DFT results

hybrid DFT (HSE06) run on VNi3, (10-10) film, about 8 Å thick, with Cu for the outermost Ni finished: vacuum work function = 4.76 eV
DFT-PBEsol run on (112̄0) CrFrSe₂ surface (space group R3m, No. 160), 7.7 Å film finished: total magnetic moment per atom = 0.75 μB per atom
rVV10 run on Te₆VZr₂ (space group C2/m, No. 12), ultrathin sheet, 2 layers finished: D(E) averaged from about 0.2 eV below to about 0.2 eV above EF = 0.607 states/eV per atom, spin polarization near EF = 66.09 %, largest atomic spin magnetic moment = 1.601 μ_B
LAK run on (110) CdO surface (space group Pm3̄n, No. 223), 8.8 Å film finished: calculated bandgap energy = 1.02 eV; vs experiment: bulk CdO (Fm-3m): optical gap = 2.5 eV (direct)